Computed values

When manganese orthogermanate (Mn<sub>2</sub>GeO<sub>4</sub>) (Pnma, no. 62) is calculated with HSE06, on the structure from r2SCAN+U, of the electrons alone, at long wavelengths, the refractive index (RI) is 1.876 and the birefringence Δn is 0.082. Experimentally, Mn2GeO4 (high-pressure form, orthorhombic, Pbam) has a refractive index of 2.04 (mean index). We ran HSE06, of the electrons alone, at long wavelengths on sodalite-type Sr<sub>4</sub>Al<sub>6</sub>O<sub>12</sub>Se and found that its refractive index (RI) is 1.635 and its birefringence Δn is 0.000.